Computed values

N12 predicts that MnRu2Sn (R-3m, No. 166) has a magnetic moment per atom of 0.0 μB per atom.

GGA-PBEsol predicts that SnSi7C8 (F-43m, No. 216) has a calculated smallest direct gap of 1.346 eV.

r²SCAN predicts that Cu2CdGeS2Se2 (C2, No. 5) has an average volume per atom of 21 A^3/atom.

SevenNet-0 (machine-learned potential) predicts that PdRuF6 (R-3, No. 148) (-1% biaxial strain in the (0001) plane) (remark: without LO-TO splitting) has a maximum zone-center phonon frequency (no LO-TO splitting) of 500 cm⁻¹.